DFT results

formula & space group & case & method & remark & result \\
\hline
trigonal V1 W1 Zn1 & P3m1 & +2% (11-20) biaxial strain & DFT (r2SCAN) & - & electronic DOS in a window of about ±0.2 eV centered on the Fermi energy 0.790 states/eV per atom; ⟨v$_{F}$⟩ 2.898 10⁵ m/s; E$_{strained}$ − E$_{unstrained}$ 12.86 meV atom⁻¹; mean in-plane stress (negative in compression) 6.609 GPa \\
trigonal Ir1 Mo2 O6 & P-3m1 & under 5 GPa pressure & DFT (LDA) & not the ground state & electronic DOS in a window of about ±0.2 eV centered on the Fermi energy 0.448 states/eV per atom; spin polarisation in the vicinity of the Fermi level -47.25 %; max. atomic spin moment m$_{s}$ 1.550 Bohr magnetons \\